Computed values

According to PBEsol, Cd4SeTe3 in Pmm2 (-1.5% biaxial strain in the (100) plane) has a hole mass (harmonic mean over directions) of 0.152 m_e, an energy relative to the unstrained cell of 3.481 meV/atom and a mean in-plane stress, positive in tension of -1.029 GPa.
At the PBEsol level, MoFe3Ge4 in R3 shows a density of states within about 0.2 eV of the Fermi level of 0.974 states/eV per atom, a spin polarisation near the Fermi level of -28.41 % and a largest spin moment on one atom of 1.321 μB.
At the PET-OMat-S+D3(BJ) (machine-learned potential) level, Cd$_{2}$MgTe$_{3}$ in I$\bar{4}$m2 shows a shear modulus (Hill average) of 10.93 GPa, a Young's modulus (Hill average) of 29.92 GPa, an elastic constant C11 of 56.95 GPa, an elastic constant C12 of 24.14 GPa, an elastic constant C13 of 33.86 GPa and an elastic constant C33 of 44.98 GPa.
At the PBEsol level, TiTaRuCo in P4mm shows a density of states within about 0.2 eV of the Fermi level of 0.845 states/eV per atom, a mean Fermi velocity of 2.749 10⁵ m/s, a spin polarisation near the Fermi level of 11.34 % and a largest spin moment on one atom of 1.098 μB.
According to PBE+rVV10L, Zr$_{2}$V$_{2}$WRe in C2/m has a density of states within about 0.2 eV of the Fermi level of 0.803 states/eV per atom.
At the SevenNet-l3i5 (machine-learned potential) level, CoCu$_{5}$Sn$_{6}$ in R$\bar{3}$ shows a lowest optical phonon at the zone centre (negative if imaginary) of 48.15 cm⁻¹.
At the r²SCAN level, Na$_{3}$MgCo$_{2}$F$_{9}$ in P4/mmm shows a calculated gap between filled and empty bands at the mesh's k-points, which can be wider than the band gap (0 if under 0.1 eV) of 0.75 eV.
At the PBEsol level, BaSe in P6$_{3}$/mmc (pressure: 0.5 GPa, input structure: P63/mmc) (remark: doubtful: it includes the strain energy of another functional's geometry) shows an enthalpy relative to the rocksalt structure of 55.90 meV/atom.
According to LDA, Ni$_{3}$Co$_{3}$Al$_{2}$ in P$\bar{6}$m2 has a density of states within about 0.2 eV of the Fermi level of 1.354 states/eV per atom, a spin polarisation near the Fermi level of -61.37 % and a largest spin moment on one atom of 1.020 μB.
At the PBE level, NbVW2 in P2/m (-1.2% uniaxial strain along [010]) shows a longest distance from W to its first shell of neighbours of 3.233 Å and a mean transverse strain of 0.431 %.
At the PBE level, Li$_{4}$GaBSb$_{2}$ in R$\bar{3}$m shows a lattice constant a of 4.615 Å, a lattice constant c of 44.97 Å, a density of 4.226 g/cm³, a mean distance to the nearest neighbour of 2.707 Å, a shortest distance from Sb to its first shell of neighbours of 2.672 Å and a longest distance from Sb to its first shell of neighbours of 3.306 Å.
At the CHGNet 0.3.0 (machine-learned potential) level, beta-Si$_{3}$N$_{4}$ in P6$_{3}$/m shows a bulk modulus of 192 GPa. As measured, it has a bulk modulus of 225 GPa (β, ceramic, sintered with 2 wt% Al2O3 and 6 wt% Y2O3, over 99.5% dense).
According to PBE, cubic BaSnO3 in Pm-3m has an energy of formation of -2.17 eV per atom.
At the PBE level, Hg$_{6}$SSe$_{4}$Te in P3m1 shows a bulk modulus of 41 GPa.
At the GW (G₀W₀@PBE) level, gamma-CuBr (+2% biaxial strain parallel to (111)) shows a calculated band gap of 1.18 eV. Measurements on unstrained CuBr (cubic, F-43m) find a band gap of 2.94 eV (300 K, direct).
At the PBE+D3(BJ) level, 2H-WSe2 in P63/mmc (at 1.5 GPa) shows a lattice constant a of 3.264 Å, a lattice constant c of 12.58 Å, a density of 9.776 g/cm³, a mean distance to the nearest neighbour of 2.530 Å, a shortest distance from Se to its first shell of neighbours of 2.530 Å and a longest distance from Se to its first shell of neighbours of 2.530 Å. In experiments on WSe2 (P63/mmc) at ambient pressure, the density is 9.2 g/cm³. In experiments on WSe2 (hexagonal, P63/mmc) at ambient pressure, a = 3.29, c = 12.95 Å.